{"compound": "hexagonal HfCuGa(101̄0) surface", "space_group": "No. 194", "system": "CuGa-terminated, with 2 Hf beneath", "method": "DFT (r2SCAN)", "surface energy [J m⁻²]": 2.10}
{"compound": "orthorhombic La₃InO₆", "space_group": "No. 36", "system": "Hᵢ center", "method": "hybrid DFT (HSE06)", "trap level Et − Ev (+1/-1) [eV]": 3.31, "trap depth Ec − Et (+1/-1) [eV]": 0.96}
{"compound": "tetragonal Sr₂CuGaO₃S", "space_group": "No. 129", "system": "F_O center, 2c position, (x, y, z) = (0.25, 0.25, 0.57), growth chemical potentials minimizing the defect's E_form", "method": "r2SCAN with HSE06 band edges", "defect formation energy at mid-gap [eV]": 1.85}
{"compound": "PdTeSe4", "space_group": "C2/m", "method": "r2SCAN+rVV10", "electronic density of states N(EF) with SO coupling [per eV per atom]": 0.21}
{"compound": "monoclinic SrAgBiSe₃(1 0 0) surface", "space_group": "No. 11", "system": "Ag-terminated, with Se beneath", "method": "r2SCAN+rVV10", "Ag surface-atom displacement along the outward normal, referenced to the slab center [Å]": -0.05}
{"compound": "orthorhombic TmCoSn(1 0 0) surface", "space_group": "No. 62", "system": "Tm-terminated, with Co beneath", "method": "DFT (r2SCAN)", "surface energy [J m⁻²]": 1.46}
{"compound": "trigonal Hf₂N₂S", "space_group": "No. 164", "system": "N_S center", "method": "DD-RSH-CAM", "trap level Et − Ev (0/-1) [eV]": 0.01, "trap depth Ec − Et (0/-1) [eV]": 1.88}
{"compound": "2H-tungsten diselenide", "space_group": "No. 194", "system": "N_Se-Nb_W pair", "method": "hybrid DFT (HSE06)", "total magnetic moment in charge state 0 [μ_B]": 0, "total magnetic moment in charge state -1 [μ_B]": 1, "total magnetic moment in charge state -2 [μ_B]": 0}